Within PBEsol on rescaled r2SCAN geometries, a self-supporting film (orientation (001), thickness 1.17 nm) of MoSi2 in I4/mmm (9 atomic layers, Si termination top and bottom, bulk-truncated d12(Si–Mo) = 1.29 Å) (remark: not checked against measurements) is found to have an energy per atom relative to the bulk crystal at 0 K of 0.373 eV atom⁻¹ and an effective surface energy γ_eff at 0 K (excess energy per nominal area) of 2.63 J/m².
Within PBEsol on rescaled r2SCAN geometries, a self-supporting film (orientation (100), thickness 2.19 nm) of PtAl in P213 (18 layers of atoms, each face ending in aluminum and platinum, cut 0.92 Å above the Al/Pt layer beneath) (remark: not checked against measurements) is found to have an energy per atom relative to the bulk crystal at 0 K of 0.135 eV atom⁻¹ and an effective surface energy γ_eff at 0 K (excess energy per nominal area) of 1.65 J/m².
Within PBEsol on rescaled r2SCAN geometries, a self-supporting film (orientation (111), thickness 2.97 nm) of CoSi2 in Fm-3m (29-layer slab, Si-terminated on both sides, outermost Si–Si interlayer spacing 1.53 Å before relaxation) (remark: not checked against measurements) is found to have an excess energy with respect to bulk at 0 K with diamond-cubic silicon as the reference for surplus atoms of 0.101 eV atom⁻¹ and an E_excess/A_nominal at 0 K (surplus atoms vs. diamond Si) of 1.92 J/m².
Within RPBE on rescaled r2SCAN geometries, a freestanding [110]-oriented nanowire, 0.78 nm in diameter, of Ag in Fm-3m (8 atoms in one repeat length) (remark: not checked against measurements) is found to have an energy per atom relative to the bulk crystal at 0 K of 0.373 eV atom⁻¹ and an effective surface energy γ_eff at 0 K (excess energy per nominal area) of 0.64 J/m².
Within r2SCAN, a free-standing 0.67 nm thick (010) film of NiSi in Pnma (4 atomic layers) (remark: not checked against measurements) is found to have an energy per atom relative to the bulk crystal at 0 K of 0.450 eV atom⁻¹ and an effective surface energy γ_eff at 0 K (excess energy per nominal area) of 2.02 J/m².
Within RPBE on rescaled r2SCAN geometries, a self-supporting film (orientation (111), thickness 0.46 nm) of Mo in Im-3m (5-atomic-layer-thick film) (remark: not checked against measurements) is found to have an energy per atom relative to the bulk crystal at 0 K of 1.209 eV atom⁻¹ and an effective surface energy γ_eff at 0 K (excess energy per nominal area) of 2.78 J/m².
A free-standing 0.48 nm diameter [10-10] nanowire of Os in P63/mmc (6 atoms per repeat) was studied in PBEsol on rescaled r2SCAN geometries (remark: not checked against measurements), where its energy per atom relative to the bulk crystal at 0 K equals 3.141 eV atom⁻¹ and its effective surface energy γ_eff at 0 K (excess energy per nominal area) equals 4.29 J/m².
A freestanding [2-1-10]-oriented nanowire, 0.87 nm in diameter, of Co in P63/mmc (14 atoms in one repeat length) was studied in PBEsol (remark: not checked against measurements), where its energy per atom relative to the bulk crystal at 0 K equals 0.883 eV atom⁻¹ and its effective surface energy γ_eff at 0 K (excess energy per nominal area) equals 2.96 J/m².
Within r2SCAN, a freestanding [100]-oriented nanowire, 0.87 nm in diameter, of Al in Fm-3m (15 atoms in one repeat length) (remark: not checked against measurements) is found to have an energy per atom relative to the bulk crystal at 0 K of 0.576 eV atom⁻¹ and an effective surface energy γ_eff at 0 K (excess energy per nominal area) of 1.27 J/m².
Within RPBE on rescaled r2SCAN geometries, a self-supporting film (orientation (010), thickness 0.4 nm) of Ru2Si in Pnma (2-atomic-layer-thick film) (remark: not checked against measurements) is found to have an energy per atom relative to the bulk crystal at 0 K of 0.836 eV atom⁻¹ and an effective surface energy γ_eff at 0 K (excess energy per nominal area) of 2.02 J/m².
A self-supporting film (orientation (100), thickness 0.45 nm) of RuAl in Pm-3m (3 atomic planes thick, aluminum outermost on each side) was studied in r2SCAN (remark: not checked against measurements; magnetic here, unlike the bulk, perhaps spuriously), where its per-atom excess energy E_exc vs. bulk (0 K, extra atoms vs. Al metal) equals 0.371 eV atom⁻¹ and its E_excess/A_nominal at 0 K (surplus atoms vs. metallic Al) equals 1.00 J/m².
Within r2SCAN, a self-supporting film (orientation (110), thickness 0.22 nm) of W in Im-3m (1 monolayer) (remark: not checked against measurements) is found to have an energy per atom relative to the bulk crystal at 0 K of 3.575 eV atom⁻¹ and an effective surface energy γ_eff at 0 K (excess energy per nominal area) of 4.02 J/m².
A freestanding [111]-oriented nanowire, 0.58 nm in diameter, of Pt in Fm-3m (12 atoms in one repeat length) was studied in RPBE on rescaled PBEsol geometries (remark: not checked against measurements), where its energy per atom relative to the bulk crystal at 0 K equals 1.203 eV atom⁻¹ and its effective surface energy γ_eff at 0 K (excess energy per nominal area) equals 1.80 J/m².
Within PBEsol on rescaled r2SCAN geometries, a free-standing 0.38 nm thick (100) film of Rh in Fm-3m (2 atomic layers) (remark: not checked against measurements) is found to have an energy per atom relative to the bulk crystal at 0 K of 1.262 eV atom⁻¹ and an effective surface energy γ_eff at 0 K (excess energy per nominal area) of 2.83 J/m².
A freestanding [100]-oriented nanowire, 0.46 nm in diameter, of RhSi in P213 (modeled as a periodic Rh3Si3 cell of 6 atoms) was studied in PBEsol on rescaled r2SCAN geometries (remark: not checked against measurements; partly reconstructed from the ideal cut), where its energy per atom relative to the bulk crystal at 0 K equals 1.451 eV atom⁻¹ and its effective surface energy γ_eff at 0 K (excess energy per nominal area) equals 2.08 J/m².
Within PBEsol on rescaled r2SCAN geometries, a freestanding [110]-oriented nanowire, 0.98 nm in diameter, of IrAl in Pm-3m (modeled as a periodic Al12Ir12 cell of 24 atoms) (remark: not checked against measurements) is found to have an energy per atom relative to the bulk crystal at 0 K of 0.954 eV atom⁻¹ and an effective surface energy γ_eff at 0 K (excess energy per nominal area) of 2.81 J/m².
Within RPBE on rescaled r2SCAN geometries, a self-supporting film (orientation (110), thickness 1.21 nm) of NiAl in Pm-3m (6-atomic-layer-thick film) (remark: not checked against measurements) is found to have an energy per atom relative to the bulk crystal at 0 K of 0.179 eV atom⁻¹ and an effective surface energy γ_eff at 0 K (excess energy per nominal area) of 1.44 J/m².
Within RPBE on rescaled r2SCAN geometries, a free-standing 0.73 nm thick (010) film of TiSi in Pnma (4 atomic layers) (remark: not checked against measurements) is found to have an energy per atom relative to the bulk crystal at 0 K of 0.448 eV atom⁻¹ and an effective surface energy γ_eff at 0 K (excess energy per nominal area) of 1.73 J/m².
Within r2SCAN, a freestanding [100]-oriented nanowire, 1.26 nm in diameter, of WSi2 in I4/mmm (modeled as a periodic W10Si20 cell of 30 atoms) (remark: not checked against measurements) is found to have an energy per atom relative to the bulk crystal at 0 K of 0.690 eV atom⁻¹ and an effective surface energy γ_eff at 0 K (excess energy per nominal area) of 2.60 J/m².
Within RPBE on rescaled r2SCAN geometries, a free-standing 2.96 nm thick (100) film of TiN in Fm-3m (14 atomic layers) (remark: not checked against measurements) is found to have an energy per atom relative to the bulk crystal at 0 K of 0.041 eV atom⁻¹ and an effective surface energy γ_eff at 0 K (excess energy per nominal area) of 1.01 J/m².
A free-standing 1.12 nm thick (111) film of RhAl in Pm-3m (13 atomic layers, both faces Al-terminated) was studied in PBEsol on rescaled r2SCAN geometries (remark: not checked against measurements), where its per-atom excess energy E_exc vs. bulk (0 K, extra atoms vs. Al metal) equals 0.248 eV atom⁻¹ and its E_excess/A_nominal at 0 K (surplus atoms vs. metallic Al) equals 1.69 J/m².
A freestanding [2-1-10]-oriented nanowire, 0.43 nm in diameter, of WC in P-6m2 (modeled as a periodic W2C2 cell of 4 atoms) was studied in PBEsol on rescaled r2SCAN geometries (remark: not checked against measurements; partly reconstructed from the ideal cut), where its energy per atom relative to the bulk crystal at 0 K equals 2.663 eV atom⁻¹ and its effective surface energy γ_eff at 0 K (excess energy per nominal area) equals 4.40 J/m².
A self-supporting film (orientation (0001), thickness 0.9 nm) of Pd2Si in P-62m (5 layers of atoms, each face ending in palladium and silicon, cut 1.75 Å above the Pd/Si layer beneath) was studied in r2SCAN (remark: not checked against measurements), where its excess energy with respect to bulk at 0 K with diamond-cubic silicon as the reference for surplus atoms equals 0.282 eV atom⁻¹ and its E_excess/A_nominal at 0 K (surplus atoms vs. diamond Si) equals 1.43 J/m².
A free-standing 1.41 nm thick (110) film of Nb in Im-3m (6 atomic layers) was studied in RPBE on rescaled r2SCAN geometries (remark: not checked against measurements), where its energy per atom relative to the bulk crystal at 0 K equals 0.316 eV atom⁻¹ and its effective surface energy γ_eff at 0 K (excess energy per nominal area) equals 1.92 J/m².